First-principles data

RbFe2As2 (I4/mmm) | r2SCAN | V/N 22.8 Å^3/atom
orthorhombic Ba3Sb4 (Fdd2) | r2SCAN+rVV10 | ΔH_f -1.10 eV/atom
orthorhombic La3SiN (Pnma), compare: mixture | RPBE against the same mixture relaxed again | RPBE energy relative to the mixture of competing phases 25 meV/atom
KAgIn (P21/m), neutral In vacancy, In-rich | r2SCAN | defect formation enthalpy ΔH_f 1.02 eV
rhombohedral RbIrS2 (R-3m), V_Ir⁰ | r2SCAN | change in total cell magnetization due to one vacancy 1 Bohr magnetons
cubic CaGa2O4 (calcium gallate) (Fd-3m), (311) face | r2SCAN | specific surface energy 0.93 J/m2
monoclinic MgHf5N6 (C2/m), temperature: 1600 | PET-MAD, by classical dynamics | mean α_L (300–1600 K) from uMLIP molecular dynamics 8.8 ppm/°C
tetragonal CuCd2InS4 (I-4), (102) face | r2SCAN+rVV10 | specific surface energy 0.64 J/m2